Computed values

A Ba dopant on a Zr site in m-ZrO<sub>2</sub> (μ<sub>tot</sub>(q = +1) = 1 μB, μ<sub>tot</sub>(q = 0) = 0 μB) was studied in HSE06 (remark: the same atoms are lower as another defect; such barriers missed their lab check, and real ones can be far lower), where its classical thermal barrier for electron capture from the 1D configuration-coordinate model, starting charge state +1 equals 1.42 eV. A Ti monovacancy in anatase TiO<sub>2</sub> (μ<sub>tot</sub>(q = -3) = 1 μB, μ<sub>tot</sub>(q = -4) = 0 μB) was studied in HSE06 (remark: one charge is never the lowest (negative U); the host also self-traps holes; from an extrapolated curve; such barriers missed their lab check, and real ones can be far lower), where its E<sub>b</sub>,p (classical, CC diagram, q = -4 before capture) equals 0.01 eV and its Marcus barrier for hole capture in charge state -4 equals 0.02 eV. An Al dopant on a Zr site in ordered Hf<sub>0.5</sub>Zr<sub>0.5</sub>O<sub>2</sub> (space group #7) (μ<sub>tot</sub>(q = 0) = 1 μB, μ<sub>tot</sub>(q = -1) = 0 μB) was studied in HSE06 (remark: the same atoms are lower as another defect; the host also self-traps holes; from an extrapolated curve; such barriers missed their lab check, and real ones can be far lower), where its E<sub>b</sub>,p (classical, CC diagram, q = -1 before capture) equals 0.02 eV and its Marcus barrier for hole capture in charge state -1 equals 0.02 eV. Interstitial C next to interstitial N in diamond cubic Si (space group Fd-3m) (net spin 1 μB at charge 0 and 0 μB at charge -1) was studied in HSE06 (remark: such barriers missed their lab check, and real ones can be far lower), where its classical thermal barrier for electron capture from the 1D configuration-coordinate model, starting charge state 0 equals 0.10 eV, its E<sub>b</sub> (Marcus), electron capture, q = 0 equals 0.10 eV and its Marcus barrier for hole capture in charge state -1 equals 1.59 eV. Within DD-r²SCAN, a Ti dopant on a Hf site paired with the H interstitial in monoclinic HfO<sub>2</sub> (space group #14) (μ<sub>tot</sub>(q = -2) = 1 μB, μ<sub>tot</sub>(q = -3) = 2 μB) (remark: the pair isn't bound at some charges; such barriers missed their lab check, and real ones can be far lower) is found to have a classical thermal barrier for electron capture from the 1D configuration-coordinate model, starting charge state -2 of 0.02 eV and an E<sub>b</sub> (Marcus), electron capture, q = -2 of 0.02 eV. Within HISS, a Mg dopant on a Ga site paired with a N monovacancy in GaN (μ<sub>tot</sub>(q = +1) = 1 μB, μ<sub>tot</sub>(q = 0) = 0 μB) (remark: one charge is never the lowest (negative U); from an extrapolated curve; such barriers missed their lab check, and real ones can be far lower) is found to have an E<sub>b</sub>,p (classical, CC diagram, q = 0 before capture) of 0.02 eV. Within HSE06, a Zn dopant on an Y site in bixbyite Y<sub>2</sub>O<sub>3</sub> (Y site with 6 O ligands, mean bond length 2.28 Å, net spin moment 1 μB when the charge is 0 and 0 μB when it is -1) (remark: the same atoms are lower as another defect; the carrier changes its orbital on the way; the host also self-traps holes; from an extrapolated curve; such barriers missed their lab check, and real ones can be far lower) is found to have an E<sub>b</sub>,p (classical, CC diagram, q = -1 before capture) of 0.00 eV. Within HSE06, a Se dopant on an As site paired with the H interstitial in GaAs (total magnetization (μB): 0 for q = +2, 1 for q = +1, metastable minimum for q = +1) (remark: one charge is never the lowest (negative U); the pair isn't bound at some charges; from an extrapolated curve; such barriers missed their lab check, and real ones can be far lower) is found to have a classical thermal barrier for electron capture from the 1D configuration-coordinate model, starting charge state +2 of 0.01 eV. Within DD-r²SCAN, an Al dopant on a Si site paired with a C dopant on a Si site in beta-Si<sub>3</sub>N<sub>4</sub> (total magnetization (μB): 1 for q = 0, 0 for q = -1, metastable minimum for q = 0) (remark: from an extrapolated curve; such barriers missed their lab check, and real ones can be far lower) is found to have an E<sub>b</sub>,p (classical, CC diagram, q = -1 before capture) of 0.12 eV. A Ge dopant on a Si site paired with a S dopant on a C site in 4H-SiC (at h-C and h-Si lattice sites, total magnetization 0 μB for q = +2 and 1 μB for q = +1) was studied in DD-r²SCAN (remark: the pair isn't bound at some charges; from an extrapolated curve; such barriers missed their lab check, and real ones can be far lower), where its classical thermal barrier for electron capture from the 1D configuration-coordinate model, starting charge state +2 equals 0.13 eV, its E<sub>b</sub> (Marcus), electron capture, q = +2 equals 0.02 eV and its Marcus barrier for hole capture in charge state +1 equals 1.89 eV. Au on In's site in bixbyite In2O3 (space group Ia-3) (on the In site with 6 O neighbours at a mean 2.18 Å, net spin 1 μB at charge +1 and 0 μB at charge 0, in a metastable form at charge 0) was studied in HISS (remark: one charge is never the lowest (negative U); the host also self-traps holes; such barriers missed their lab check, and real ones can be far lower), where its E<sub>b</sub>,p (classical, CC diagram, q = 0 before capture) equals 0.11 eV and its Marcus barrier for hole capture in charge state 0 equals 0.06 eV. A Ge dopant on a Si site paired with the Na interstitial in alpha-quartz SiO<sub>2</sub> (space group #154) (total magnetization (μB): 0 for q = +1, 1 for q = 0, metastable minimum for q = +1) was studied in HSE06 (remark: one charge is never the lowest (negative U); one vibration describes it poorly; from an extrapolated curve; such barriers missed their lab check, and real ones can be far lower), where its classical thermal barrier for electron capture from the 1D configuration-coordinate model, starting charge state +1 equals 0.03 eV, its E<sub>b</sub> (Marcus), electron capture, q = +1 equals 0.03 eV and its Marcus barrier for hole capture in charge state 0 equals 0.88 eV. Within HISS, a Pd dopant on an In site in InP (μ<sub>tot</sub>(q = +1) = 2 μB, μ<sub>tot</sub>(q = 0) = 3 μB) (remark: the same atoms are lower as another defect; the spin is unsure; from an extrapolated curve; such barriers missed their lab check, and real ones can be far lower) is found to have a classical thermal barrier for electron capture from the 1D configuration-coordinate model, starting charge state +1 of 1.86 eV, an E<sub>b</sub>,p (classical, CC diagram, q = 0 before capture) of 0.01 eV and a Marcus barrier for hole capture in charge state 0 of 0.01 eV. A Cu dopant on an Al site in rhombohedral perovskite LaAlO<sub>3</sub> (μ<sub>tot</sub>(q = +2) = 0 μB, μ<sub>tot</sub>(q = +1) = 1 μB) was studied in DD-r²SCAN (remark: the spin is unsure; a lower electronic state was found; such barriers missed their lab check, and real ones can be far lower), where its E<sub>b</sub>,p (classical, CC diagram, q = +1 before capture) equals 0.05 eV and its Marcus barrier for hole capture in charge state +1 equals 0.06 eV. A Sn dopant on a Ga site paired with a Zn monovacancy in InGaZnO<sub>4</sub> (space group #10) (ordered cation arrangement, net magnetization 1 μB (q = 0), 0 μB (q = -1)) was studied in DD-r²SCAN (remark: one charge is never the lowest (negative U); such barriers missed their lab check, and real ones can be far lower), where its classical thermal barrier for electron capture from the 1D configuration-coordinate model, starting charge state 0 equals 0.34 eV, its E<sub>b</sub> (Marcus), electron capture, q = 0 equals 0.43 eV and its Marcus barrier for hole capture in charge state -1 equals 0.03 eV. An Au dopant on an Al site in alpha-Al<sub>2</sub>O<sub>3</sub> (μ<sub>tot</sub>(q = +2) = 0 μB, μ<sub>tot</sub>(q = +1) = 1 μB) was studied in HSE06 (remark: such barriers missed their lab check, and real ones can be far lower), where its E<sub>b</sub>,p (classical, CC diagram, q = +1 before capture) equals 0.07 eV and its Marcus barrier for hole capture in charge state +1 equals 0.04 eV.